## near-interface Si dangling bond backed by three C, SiO2 on 4H-SiC(11-20), site 0.8 Å into 4H-SiC from slab interface 1
HISS results
remark: one site in one model; shallow levels aren't counted
stable charge state at the VBM of 4H-SiC: 1 e
stable charge q for a Fermi energy at the 4H-SiC conduction-band edge: -1 e

## interstitial H atom close to the interface between Al2O3 and 4H-SiC(0001), 2.0 Å into the amorphous Al2O3 from interface 1, the Si face, (0001), of 4H-SiC against Al2O3, bonded to 1 O at charge +1, bonded to 2 Al at charge -1
TASK results
remark: one site in one model; shallow levels aren't counted
stable charge state at the VBM of 4H-SiC: 1 e
stable charge q for a Fermi energy at the 4H-SiC conduction-band edge: -1 e